Simulation summary

Q: What does HISS+SOC give for LaPdSi (lanthanum palladium silicide) in P-6m2, #187 (uniaxially strained by +1.2% along [1-100])?
A: The average DOS within approximately ±0.2 eV of the Fermi level is 0.533 states/eV per atom, the mean Fermi velocity ⟨vF⟩ is 5.287 10⁵ m/s, the strain energy Es is 0.902 meV per atom and the uniaxial stress (tension positive) is 1.003 GPa.

Task: estimate the r2SCAN+SOC result for Ta3Ir5 intermetallic in Amm2, #38.
Answer: average DOS within approximately ±0.2 eV of the Fermi level 0.501 states/eV per atom

Q: What does PBEsol give for Hf2SnN (hafnium tin nitride) in P6_3/mmc, #194 (in the unit cell of Ti2SnN)?
A: The average DOS within approximately ±0.2 eV of the Fermi level is 0.339 states/eV per atom.

Task: estimate the HSE06+D3(BJ) result for TiPt2Se6 (titanium platinum selenide) in P-3m1, #164.
Answer: average DOS within approximately ±0.2 eV of the Fermi level 0.141 states/eV per atom

Q: What does r2SCAN give for InAl2NSb2 in Cm, #8?
A: The average DOS within approximately ±0.2 eV of the Fermi level is 0.224 states/eV per atom.

Task: estimate the r2SCAN result for AuGe2 (gold germanide) in C2/c, #15.
Answer: average DOS within approximately ±0.2 eV of the Fermi level 0.370 states/eV per atom

Task: estimate the HSE12s+SOC result for W3MoC2Si2 in P3m1.
Answer: average DOS within approximately ±0.2 eV of the Fermi level 0.429 states/eV per atom

Task: estimate the OFR2 result for MnWV4 in F-43m.
Answer: average DOS within approximately ±0.2 eV of the Fermi level 0.813 states/eV per atom, spin polarisation near the Fermi level 66.67 % and maximum atom-resolved spin moment 2.927 μ_B

Task: estimate the SCAN+rVV10 result for PtTe2 in P-3m1.
Answer: average DOS within approximately ±0.2 eV of the Fermi level 0.384 states/eV per atom and mean Fermi velocity ⟨vF⟩ 5.850 10⁵ m/s

Task: estimate the r2SCAN result for rutile-type iridium oxide (uniaxially strained by +2% along [100]).
Answer: average DOS within approximately ±0.2 eV of the Fermi level 0.483 states/eV per atom, Drude plasma energy ħω_p averaged over directions 3.900 eV, mean ρ0 × λ over crystal directions 11.99 10⁻¹⁶ Ω m², strain energy Es 1.392 meV per atom and uniaxial stress (tension positive) 2.161 GPa

Task: estimate the LDA result for NiCuTe in F-43m.
Answer: average DOS within approximately ±0.2 eV of the Fermi level 0.507 states/eV per atom and mean Fermi velocity ⟨vF⟩ 6.040 10⁵ m/s

Q: What does MS2 give for YHg2 in P6/mmm?
A: The average DOS within approximately ±0.2 eV of the Fermi level is 0.602 states/eV per atom and the mean Fermi velocity ⟨vF⟩ is 5.945 10⁵ m/s.

Task: estimate the SCAN result for BaCuZn2 intermetallic in R-3m, #166.
Answer: average DOS within approximately ±0.2 eV of the Fermi level 0.584 states/eV per atom and mean Fermi velocity ⟨vF⟩ 5.446 10⁵ m/s

Q: What does r2SCAN give for Ga3AlN2As2 in Fmm2, #42?
A: The average DOS within approximately ±0.2 eV of the Fermi level is 0.127 states/eV per atom.

Task: estimate the PBEsol result for MgYPd2 intermetallic in P4/mmm, #123.
Answer: average DOS within approximately ±0.2 eV of the Fermi level 0.402 states/eV per atom, mean Fermi velocity ⟨vF⟩ 6.683 10⁵ m/s, polycrystalline shear modulus in the Voigt-Reuss-Hill approximation 34.20 GPa, VRH Young's modulus 92.08 GPa, elastic stiffness coefficient c11 124.6 GPa and elastic stiffness coefficient c12 82.76 GPa

Q: What does r2SCAN give for Sr2Cu3Ge (strontium copper germanide) in R-3m, #166?
A: The average DOS within approximately ±0.2 eV of the Fermi level is 0.455 states/eV per atom, the polycrystalline shear modulus in the Voigt-Reuss-Hill approximation is 25.71 GPa, the VRH Young's modulus is 67.38 GPa, the elastic stiffness coefficient c11 is 102.3 GPa, the elastic stiffness coefficient c12 is 39.07 GPa and the elastic stiffness coefficient c13 is 41.32 GPa.